{"formula": "polar o-phase ZrO₂ (Pca21, No. 29) with Se at an anion-site fraction of 3.12%", "case": "unclamped Zr₃₂O₆₂Se₂ supercell, homogeneous polarization inversion that interconverts the polar and nonpolar layers", "xc": "LDA", "remark": "not checked against measurements", "polarization switching barrier [meV per formula unit]": 100.2, "energy difference between the reversed and initial states at fixed dopant positions [meV per formula unit]": 46.0, "P_s = ΔP/2 along the c axis [μC/cm2]": 62.1}
{"formula": "Hf₀.₅Zr₀.₅O₂ (polar orthorhombic, No. 29) doped with Y and Ta on 6.25% and 6.25% of the cation sites respectively", "case": "(001) thin film, in-plane biaxial strain -2%, one Hf₁₄Zr₁₄Y₂Ta₂O₆₄ quasirandom supercell, homogeneous ferroelectric switching along the polar/spacer layer-exchange path", "xc": "r2SCAN", "remark": "not checked against measurements", "polarization switching barrier [meV per formula unit]": 56.2, "energy difference between the reversed and initial states at fixed dopant positions [meV per formula unit]": -2.4, "P_s = ΔP/2 along the c axis [μC/cm2]": 57.9}
{"formula": "polar orthorhombic (Pca21) HfO2 with Y on 6.25% of the cation sites and Ta on 6.25% of the cation sites", "case": "(001) film at -2% biaxial strain, one quasi-random Hf28Y2Ta2O64 cell, lowest unconstrained path found for polarization reversal in 32 formula units", "xc": "HSE06 on r²SCAN+rVV10 geometries", "remark": "not checked against measurements; the path passes a structure below both polar states", "polarization switching barrier [meV per formula unit]": 35.7}
{"formula": "HfO₂ (polar orthorhombic, No. 29) doped with Al and W on 12.5% and 6.25% of the cation sites respectively", "case": "fully relaxed, one Hf₂₆Al₄W₂O₆₄ SQS, lowest unconstrained polarization switching pathway found for 32 f.u.", "xc": "r²SCAN+rVV10", "remark": "not checked against measurements; the path passes a structure below both polar states; its saddle is one of uniform reversal", "polarization switching barrier [meV per formula unit]": 4.0}
{"formula": "polar orthorhombic (Pca21) HfO2 with Lu on 6.25% of the cation sites and compensating vacancies on 1.56% of the O sites", "case": "(111) film at -2% biaxial strain, one quasi-random Hf30Lu2O63 cell, uniform polarization reversal with the polar and spacer layers swapping roles", "xc": "r²SCAN+rVV10", "remark": "not checked against measurements", "polarization switching barrier [meV per formula unit]": 61.9, "energy difference between the reversed and initial states at fixed dopant positions [meV per formula unit]": 15.2, "P_s = ΔP/2 along the c axis [μC/cm2]": 53.9, "out-of-plane spontaneous polarisation [μC/cm2]": 32.1}
{"formula": "polar orthorhombic (Pca21) HfO₂ with Y on 12.5% of the cation sites and compensating vacancies on 3.12% of the O sites", "case": "(001) thin film, in-plane biaxial strain +2%, one Hf₂₈Y₄O₆₂ quasirandom supercell, homogeneous ferroelectric switching along the polar/spacer layer-exchange path", "xc": "r²SCAN+rVV10", "remark": "not checked against measurements", "polarization switching barrier [meV per formula unit]": 43.0, "energy difference between the reversed and initial states at fixed dopant positions [meV per formula unit]": 28.9, "P_s = ΔP/2 along the c axis [μC/cm2]": 38.9}
{"formula": "polar orthorhombic (Pca21) HfO₂ with Be on 3.12% of the cation sites and compensating vacancies on 1.56% of the O sites", "case": "uniform cation-plane-crossing switching path through Pbcm (oxygen crosses), (111) film, ε_biax = -2%, one quasirandom Hf₃₁BeO₆₃ cell", "xc": "r²SCAN+rVV10", "remark": "not checked against measurements", "polarization switching barrier [meV per formula unit]": 145.9, "energy difference between the reversed and initial states at fixed dopant positions [meV per formula unit]": 10.2, "P_s = ΔP/2 along the c axis [μC/cm2]": 68.0, "out-of-plane spontaneous polarisation [μC/cm2]": 40.7}
{"formula": "polar orthorhombic (Pca21) HfO₂ with Al on 3.12% of the cation sites and H on 1.56% of the anion sites", "case": "at zero stress, one Hf₃₁AlO₆₃H SQS realization, spatially uniform switching, roles of polar and spacer layers exchanged", "xc": "HSE06 on r²SCAN+rVV10 geometries", "remark": "not checked against measurements; may be too low, as this method's own top may lie elsewhere; another path to the same state is lower", "polarization switching barrier [meV per formula unit]": 51.4}
{"formula": "polar orthorhombic (Pca21) ZrO₂ with Be on 3.12% of the cation sites and compensating vacancies on 1.56% of the O sites", "case": "(001) thin film, in-plane biaxial strain 0%, one Zr₃₁BeO₆₃ quasirandom supercell, homogeneous ferroelectric switching along the polar/spacer layer-exchange path", "xc": "HSE06 on r²SCAN+rVV10 geometries", "remark": "not checked against measurements", "polarization switching barrier [meV per formula unit]": 26.1}
{"formula": "ZrO₂ (polar orthorhombic, No. 29) doped with La and V on 9.38% and 9.38% of the cation sites respectively", "case": "fully relaxed, one Zr₂₆La₃V₃O₆₄ SQS, lowest unconstrained polarization switching pathway found for 32 f.u.", "xc": "r²SCAN+rVV10", "remark": "not checked against measurements; the polar phase is strongly distorted", "polarization switching barrier [meV per formula unit]": 19.3}
{"formula": "HfO₂ (polar orthorhombic, No. 29) doped with Si and Ti on 6.25% and 6.25% of the cation sites respectively", "case": "at zero stress, one Hf₂₈Si₂Ti₂O₆₄ SQS realization, spatially uniform switching, roles of polar and spacer layers exchanged", "xc": "r²SCAN+rVV10", "remark": "not checked against measurements; the polar phase is strongly distorted", "polarization switching barrier [meV per formula unit]": 23.2, "energy difference between the reversed and initial states at fixed dopant positions [meV per formula unit]": 2.8, "P_s = ΔP/2 along the c axis [μC/cm2]": 32.2}
{"formula": "polar orthorhombic (Pca21) ZrO₂ with Lu on 6.25% of the cation sites and compensating vacancies on 1.56% of the O sites", "case": "(001) film, ε_xx = ε_yy = 0%, single SQS cell (Zr₃₀Lu₂O₆₃), lowest unconstrained switching pathway found, 32 f.u. switched", "xc": "LDA", "remark": "not checked against measurements", "polarization switching barrier [meV per formula unit]": 24.3}